Computed values

HSE06 hybrid DFT run on Si dangling bond (backed by three O) with added F near the interface of SiO2 on Si0.5Ge0.5(001) strained to Si, a-SiO2 side of interface 2, d = 3.2 Å (remark: one site in one model; the site was built around H, so may be tight; a lower structure may be missing; not checked against measurements) finished: Eb (>0 bound) vs. interstitial F at 5.3 Å in a-SiO2, EF = E_VBM(Si0.5Ge0.5) = 4.00 eV, Eb (>0 bound) vs. interstitial F at 5.3 Å in a-SiO2, EF at mid-gap of Si0.5Ge0.5 = 3.63 eV, EB for F relative to F_i 5.3 Å into a-SiO2 (EF at Si0.5Ge0.5 CBM, EB > 0 bound) = 3.26 eV